Calculated properties

Si dangling bond bonded to two O atoms and one Si atom near the interface between SiO₂ and Si(001) in model 2, 0.9 Å into the a-SiO₂ from interface 1 by TASK (remark: one site in one model; shallow levels aren't counted; the defect moves or rebonds away from this site) -> stable charge across the gap of Si 1 e